First-principles data

MACE-MPA-0 (machine-learned potential) gives Al₄AgNi (P4/mmm) a Hill shear modulus of 41.11 GPa, a VRH Young's modulus of 107.6 GPa, an elastic stiffness coefficient c11 of 140.9 GPa, an elastic stiffness coefficient c12 of 61.92 GPa, an elastic stiffness coefficient c13 of 74.80 GPa and an elastic stiffness coefficient c33 of 139.2 GPa.
PBEsol predicts that Cd4ZnGa (P4/mmm) has a ρ0λ along c of 9.578 10⁻¹⁶ Ω m².
AM05 predicts that Zn₅MgSe₆ (P3m1) (remark: doubtful: it includes the strain energy of another functional's geometry) has a ΔEf of -0.73 eV per atom.
LDA gives Rb₂HSeI (P2₁/m) a harmonic mean of the directional hole effective masses of 1.424 m_e.
vdW-DF2 predicts that Cs2AuCl (R-3m) has a Hill shear modulus of 5.55 GPa, a VRH Young's modulus of 14.45 GPa, an elastic stiffness coefficient c11 of 19.33 GPa, an elastic stiffness coefficient c12 of 6.68 GPa and an elastic stiffness coefficient c13 of 10.37 GPa.
TM gives WO₃ (P4̄2₁m) (biaxially strained by -1.5% in the (100) plane) a ⟨σ∥⟩ (tension positive) of -0.614 GPa.
LDA gives TaRu2Co (P4/mmm) an average DOS within approximately ±0.2 eV of the Fermi level of 1.060 states/eV per atom and an average band velocity magnitude at EF of 4.098 10⁵ m/s.
PBEsol gives MoNb₂W₆Ta₃ (Immm) an incompressibility of 267 GPa.
PET-OMat-S (machine-learned potential) predicts that AlZr3 (Pmm2) has a ΔEf of -0.17 eV per atom.
r2SCAN gives BaSrSi (P4₂/mmc) (remark: doubtful: the gap is so narrow that the bands may be crossed or inverted) a theoretical minimum direct energy gap of 0.034 eV.
PBEsol gives Cs2KInBr4 (P2/m) an average electron effective mass of 0.56 m_e.
r2SCAN predicts that Ga₂InRu₆Hf₃ (Immm) has a ρ of 12.37 g/cm^3, an average distance from each atom to its closest neighbor of 2.691 Å, a cell parameter a of 4.452 Å, a cell parameter along the b axis of 6.304 Å, a c-axis length of 13.36 Å and an average nearest-neighbor distance around In (CN = 8) of 2.772 Å.
r²SCAN+SOC gives Ga₄PSb₃ (P3m1) a cell volume per atom of 26.6 Å^3/atom.
HSE12 gives ZrHf₃Se₈ (P2/m) a theoretical minimum direct energy gap of 0.915 eV.
HSE06 gives AlHg₂CuSe₄ (I4̄) a theoretical bandgap of 0.87 eV.
PBEsol predicts that Mg₅STe₄ (R3m) has an incompressibility of 39 GPa.
PBEsol predicts that Ru₅Ti₃ (P6̄m2) (in the Mo₃Ru₅ lattice) has an average DOS within approximately ±0.2 eV of the Fermi level of 1.115 states/eV per atom.
HSE06 gives β-Ga₂Se₃ (Cc) (biaxially strained by +1.5% in the (010) plane) a theoretical bandgap of 2.05 eV. In experiments on unstrained Ga2Se3 (β, Cc), the band gap is 2.04 eV (77 K, indirect, electroabsorption).
SG4 gives HfZr3GeSi (C2) an average DOS within approximately ±0.4 eV of the Fermi level of 0.561 states/eV per atom and an enthalpy of mixing ΔH_mix from the I422 end members Hf₄GeSi and Zr₄GeSi of 1.200 meV/atom.
HSE06 gives YPd3Ga4 (P4/mmm) an average DOS within approximately ±0.2 eV of the Fermi level of 0.414 states/eV per atom.
r2SCAN predicts that CoSc3N (Pm-3m) (remark: without LO-TO splitting) has a highest-frequency Γ mode without LO–TO splitting of 458 1/cm.
OFR2 gives Be2Cd2SeS3 (Pm) an average electron effective mass of 0.24 m_e.
LDA predicts that A15 Mo3Al (Pm-3n) has a cell volume per atom of 14.6 Å^3/atom.
r²SCAN+D3(BJ) predicts that 2H-TaSe2 (P63/mmc) (-1.6% uniaxial strain along [1-100]) has a theoretical bandgap of 0.00 eV. Measurements on unstrained TaSe2 (2H, P63/mmc) find a band gap of 0 eV (a metal, no gap).